We ran DFT (r2SCAN) on a (10-11)-oriented surface of trigonal LaScNi2Ga2 (space group P-3m1) (terminated by half a layer of Sc, with Ni beneath) and found that its vacuum work function is 3.18 eV.
We ran DFT (r2SCAN) on a (101)-oriented surface of tetragonal Pd5ZnSe (space group P4/mmm) (Pd-terminated, with Pd and Pd beneath) and found that its vacuum work function is 4.45 eV.
When a (001)-oriented surface of orthorhombic Ni3Pt (space group Pmmm) (terminated by half a layer of Ni, with Ni and Pt beneath) is calculated with DFT (r2SCAN), the vacuum work function is 4.34 eV.
We ran r2SCAN+rVV10 on a (10-1)-oriented surface of monoclinic PdTe5 (space group P2/m) (terminated by half a layer of Te, with Te and PdTe2 beneath) and found that its vacuum work function is 4.75 eV.
We ran DFT (r2SCAN) on the (11-21) surface of TiCrP (space group P-62m) (ending in 2 P over 2 Ti) and found that its vacuum work function is 4.39 eV.
We ran DFT (r2SCAN) on a (110)-oriented surface of cubic Gd3ScO (space group Pm-3m) (GdScO-terminated, with 2 Gd beneath) and found that its vacuum work function is 2.76 eV.
When a (021)-oriented surface of orthorhombic Pu3Co (space group Cmcm) (Pu-terminated, with PuCo beneath) is calculated with DFT (r2SCAN), the vacuum work function is 2.62 eV.
When the (110) surface of Ba2TiNbO6 (space group Fm-3m) (ending in half a plane of O over Ba2TiNbO2) is calculated with DFT (r2SCAN), the vacuum work function is 3.06 eV.
When a (100)-oriented surface of tetragonal NdCoGe3 (space group I4mm) (NdCoGe3-terminated, with NdCoGe3 beneath) is calculated with DFT (r2SCAN), the vacuum work function is 4.11 eV.
When a (001)-oriented surface of tetragonal Sc2HfAlC (space group P4/mmm) (Sc2C-terminated, with HfAl beneath) is calculated with DFT (r2SCAN), the vacuum work function is 3.42 eV.
When a (001)-oriented surface of monoclinic TaW (space group Cm) (W-terminated, with Ta and W beneath) is calculated with DFT (r2SCAN), the vacuum work function is 4.03 eV.
We ran DFT (r2SCAN) on a (011)-oriented surface of orthorhombic Ga2VO4 (space group Imma) (terminated by half a layer of Ga, with Ga and O beneath) and found that its vacuum work function is 4.41 eV.
We ran DFT (r2SCAN) on a (101)-oriented surface of tetragonal Mg3Pd4Ga (space group I4/mmm) (terminated by half a layer of Pd, with Ga beneath) and found that its vacuum work function is 4.50 eV.
When a (010)-oriented surface of orthorhombic U2O2Cl5 (space group Cmmm) (terminated by half a layer of Cl, with 2 Cl beneath) is calculated with DFT (r2SCAN), the vacuum work function is 6.17 eV.
When a (111)-oriented surface of cubic Co8RhS8 (space group Fm-3m) (Co-terminated, with 4 S beneath) is calculated with DFT (r2SCAN), the vacuum work function is 4.51 eV.
We ran DFT (r2SCAN) on a (100)-oriented surface of α′-FeCo (Co-terminated, with Fe beneath) and found that its vacuum work function is 4.01 eV.